{"compound": "BaSrSi4", "space_group": "C2221", "method": "r²SCAN+rVV10", "mixing energy relative to BaSi₂ and SrSi₂ in the P4332 structure [meV/atom]": 2.558}
{"compound": "Ba3SrSi8", "space_group": "R32", "method": "PBE+D3", "remark": "doubtful: it includes the strain energy of another functional's geometry", "mixing energy relative to BaSi₂ and SrSi₂ in the P4332 structure [meV/atom]": 0.944}